Computed values

RPBE//rev-vdW-DF2 run on the reaction Mo(CH3)Cl* → Mo(CH3)* + Cl* on Mo(110) (remark: this method puts whole depositions too far uphill) finished: reaction energy (each species adsorbed separately) = 0.33 eV
r²SCAN run on In-Ga-Zn oxide (amorphous, 1:1:4 metal atomic ratio), In atom (neighbours O at 2.09, 2.13, 2.13, 2.14 and 2.18 Å; nearest metal Zn at 3.02 Å; 2.79 Å from the defect) at interstitial H (charge 0; as H on metal; nearest metals Zn at 1.7 Å, In at 2.0 Å, Zn at 2.7 Å, In at 2.8 Å and Zn at 3.2 Å) (remark: a learned potential made the glass; the structure isn't a minimum in HSE06; this form is never the stable one in HSE06) finished: net s spin on the atom (in its PAW sphere) = -0.002 electrons, net p spin on the atom (in its PAW sphere) = -0.002 electrons, net d spin on the atom (in its PAW sphere) = 0.000 electrons
HSE06 on r²SCAN geometries run on gallium monophosphide (GaP) (space group F-43m), tensile axis ∥ [110], all other σij = 0 (remark: on a coarse k-mesh that may miss the band edges) finished: band gap (at r2SCAN's highest stress) = 0.34 eV
r²SCAN-D4/SMD//B3LYP-D4 with no outer waters run on aqueous half-reaction [RuO2F2(H2O)] + H2O + 2 H⁺ + 2 e⁻ ⇌ [RuF2(OH)2(H2O)2] (remark: the same calculation in ωB97M-V/SMD missed its lab check; the method's mean absolute error on like measurements is 0.26 V) finished: standard reduction potential vs SHE = 0.96 V
B2GP-PLYP-D3(BJ)//ωB97X-D3(BJ) run on gaseous Fe(CO)3(NMe3)⁺, quartet, cation of: tricarbonyl(trimethylamine)iron (remark: a ground state's spin is unsure) finished: electronic energy of the doublet relative to the quartet = -0.05 eV
HSE run on monoclinic HfO2 (space group P21/c), interstitial O, charge +1, spin 1/2, about C1 symmetry, nucleus: O with 1 O at 1.38 Å and 3 Hf at 2.17 to 2.34 Å, 1.38 Å from the atom with the most spin finished: principal ¹⁷O hyperfine value (smallest in size) = 8.32 MHz, principal ¹⁷O hyperfine value (middle in size) = 14.2 MHz, principal ¹⁷O hyperfine value (largest in size) = -77.7 MHz, core-polarization part of the isotropic ¹⁷O hyperfine coupling = 21.5 MHz
r²SCAN+rVV10 on rescaled rev-vdW-DF2 geometries run on atomic H on the Ni-terminated δ-Ni2Si(100) surface, axes b < a < c, 1.9 H atoms/nm², most stable site (remark: the same calculation in rev-vdW-DF2 missed its lab check on pure metals; the clean slab may be magnetic) finished: adsorption energy (H taken from gaseous ½ H2, negative if exothermic) = -0.40 eV
r²SCAN + spin-orbit coupling run on Mo1 Si1 Zr1 (space group Pnma), r2SCAN-optimized geometry with lattice parameters b < a < c finished: ballistic conductance per area (across the (001) plane) = 0.339 ×10¹⁵ S/m², ballistic conductance per area (across the (100) plane) = 0.378 ×10¹⁵ S/m², ballistic conductance per area (across the (010) plane) = 0.297 ×10¹⁵ S/m², ballistic conductance per area (across the (110) plane) = 0.312 ×10¹⁵ S/m², ballistic conductance per area (across the (101) plane) = 0.360 ×10¹⁵ S/m², ballistic conductance per area (across the (011) plane) = 0.298 ×10¹⁵ S/m²
scalar-relativistic LDA run on neutral Ne atom interacting with a neutral Co atom in vacuum, lowest state identified, spin-unrestricted SCF (remark: unlike r2SCAN's) finished: net number of unpaired spins (1.5 Å apart) = 1, net number of unpaired spins (1.6 Å apart) = 1
HSE06 on r²SCAN geometries run on am-InGaZnO4, Zn atom (bonded to 4 O; 3.93 Å from the defect) at an O vacancy holding one H (charge +1; as H on metal; the missing O was bonded to 1 Ga and 3 Zn; nearest metals Zn at 1.8 Å, Zn at 1.9 Å, Zn at 2.6 Å, Ga at 3.0 Å and In at 3.4 Å) (remark: such values missed their lab check; a learned potential made the glass) finished: quadrupole coupling C_Q of ⁶⁷Zn = -13.2 MHz
TASK on r²SCAN geometries run on B-doped Ge (Fd-3m, 2.0×10²⁰ cm⁻³, 0.463 at.% substitutional B), neutral dopants arranged periodically, fixed undoped r2SCAN cell, without spin-orbit interaction, Ec evaluated at L (remark: not checked against measurements) finished: shift of the valence band edge on doping (aligned at the host's cores) = 0.020 eV, spectral weight kept by the valence band edge = 100 %, share of the valence band edge on B = 0.4 %, shift of the conduction band edge on doping (aligned at the host's cores) = 0.008 eV, spectral weight kept by the conduction band edge = 100 %, share of the conduction band edge on B = 0.3 %
HSE06 on r²SCAN geometries run on Bi-substituted 4H-SiC (P63mc, dopant concentration 7.6×10²⁰ cm⁻³, 1.56% of Si positions), neutral dopant in a periodic supercell, quasi-cubic site with 4 C neighbors, undoped r2SCAN lattice parameters, 3m site symmetry, without SOC (remark: not checked against measurements; another form is close in energy, and other methods may prefer it) finished: magnetic moment per dopant = 0.99 μB, magnetic moment on Bi = 0.15 μB, magnetic moment on Bi's neighbors = 0.31 μB
LAK with a full core hole on r²SCAN geometries run on amorphous In-Ga-Zn oxide (In:Ga:Zn = 3:1:1), O atom (neighbours In at 2.12 Å (which has 6 O), In at 2.19 Å (5 O), In at 2.20 Å (6 O), In at 2.25 Å (6 O)), defect-free, quenched sample 3, 1 eV broadening, energy scale calibrated to ZnO's measured peak (remark: not checked against measurements; a learned potential made the glass) finished: peak cross-section of the O K-edge absorption (1st of 2 peaks) = 1.17 Mb, peak cross-section of the O K-edge absorption (2nd of 2 peaks) = 0.85 Mb
r²SCAN+rVV10 run on amorphous Si3N4 with 4.3 NH2 and 4.3 NH per nm², SnCl4 adsorbed, 1.16 nm² cell (remark: one patch of a glass that a learned potential made; the slab has a lower form) finished: change in the cell's dipole moment on adsorption (positive if its positive end points outward) = -1.42 e Å, zero-point correction to the adsorption energy = 0.07 eV, harmonic entropy of adsorption (250 °C, 1 bar) = -190 J/(mol K)
B3LYP-D4/C-PCM run on first intermediate in the aqueous cleavage of the Si-O bond of Si(OH)3-OAs(OH)2 (a cluster model of arsenic-doped oxide) by H3PO4, 3 further explicit waters, etchant at 1 mol/L, associative path; at this point: adduct finished: Si-O distance (bond to the leaving group) = 1.684 Å
HISS run on O vacancy near the interface of HfO2 on SiO2 on Si(001), in amorphous HfO2, 2.7 Å from the first SiO2/HfO2 interface (interface 2), site coordinated by 3 Hf (remark: one site in one model; a lower structure may be missing; the same calculation in HSE06 missed its lab check) finished: effective correlation energy U (charge +1) = 0.10 eV